DFT results

[r2SCAN meta-GGA] W at the Cu(111)/TiN(111) coincidence interface with Ti-terminated TiN, substituting for Cu 1.1 Å from the interface plane, one solute atom per 0.66 nm², matched at 4:3 surface cells, rotated by 30°, TiN strained by -2.4% and -2.4% (remark: not checked against measurements; an idealized interface, with no sites tried inside the TiN): E_seg relative to a substitutional site in bulk Cu (negative if bound) = -0.71 eV
[GGA-PBEsol] amorphous SiO2 with 4.1 OH/nm², band of the bend of OH bonded to Si (the lower in wavenumber of 2 such; 2 modes per cell) at the reacting site before the step O-H* + O-HfBr3* → (O)2HfBr2* + HBr (earlier: HfBr4 binds at O-H and loses Br as HBr), cell covering 1.5 square nanometres (remark: not checked against measurements; one small patch, and a learned potential made the glass): infrared intensity per cell for polarization perpendicular to the surface = 13 km/mol
[RPBE] fluorine at the coincidence-lattice interface between Cu(111) and the C-terminated (-1-1-1) face of cubic 3C-SiC, solute coverage 1 atom per 0.72 nm², 13:9 coincidence cell, 13.9° rotation, SiC strained -1.4% and -1.4% (remark: the same calculation in r2SCAN missed its lab check; an idealized interface, with no sites tried inside the SiC): Rice-Wang change in work of separation per solute atom, solute on the Cu fracture surface (negative if embrittling) = -1.69 eV
[r2SCAN+rVV10 on rev-vdW-DF2 geometries] uncoated rutile-phase TiO2(110), ordered monolayer of the phosphonic acid C7H9O3P (R-PO(OH)2 → RPO3H* + H*, R = benzyl, H* on a surface anion), 2.61 molecules per square nanometre, with 1 in the computational cell (remark: not checked against measurements; sensitive to the slab's thickness): reaction energy per molecule relative to the uncoated surface and gas-phase molecules (negative = favorable) = -3.16 eV
[HSE06 hybrid DFT] sphalerite (ZnS), N-on-S substitution (N_S), using elemental reference phases for the atomic chemical potentials (remark: not converged with the cell's size; a lower state may be missing; not checked against measurements): formation energy E_f of the defect with charge 0 for a Fermi level at the top of the valence band = 4.12 eV
[r2SCAN+rVV10] short-circuited IrO2(100)/Hf0.5Zr0.5O2(001)/IrO2(100) capacitor with a polar Pca2_1 film and O-terminated electrodes, 8 cation planes thick, ordered alloy, rutile IrO2 strained to fit the film, abrupt single-domain model, polarization counted from cubic fluorite, with 1/2 O added and 1/2 H added for each outermost cation at its top interface, at the bottom electrode (remark: this method missed its lab check; sensitive to spin; includes any change in the interface's bonding): change in electron Schottky barrier height on polarization reversal (P away from minus toward the electrode) = 1.97 eV, effective screening length λ_eff = 0.214 Å
[HSE06 hybrid DFT] C in Fd-3m, Al on C's site next to N on C's site, charge -1, spin 1/2, about Cs symmetry, nucleus: C with 4 C at 1.53 to 1.54 Å, 3.73 Å from the atom with the most spin, mean of 2 alike: ¹³C Fermi contact term a = 13.9 MHz, dipolar part of the ¹³C hyperfine interaction, (A∥ − A_iso)/2 = 1.14 MHz, spin density integrated over the atom's Voronoi cell = 0.010 electrons, s contribution to the site's PAW-sphere spin magnetisation = 0.002 electrons, local p-channel spin population (PAW-sphere projection) = 0.005 electrons
[ωB97X-D3(BJ)] transition state for the gas-phase protolysis reaction SiCl(CH3)3 + CH3SH → SiCl(CH3)2(SCH3) + CH4, singlet-state reaction: forming H–C bond length = 1.29 Å, H–C Mayer bond order (forming bond) = 0.45